Calculated properties

InGa2Al2Sb5 (space group Cm); LDA; calculated direct gap E$_g$,dir 0.488 eV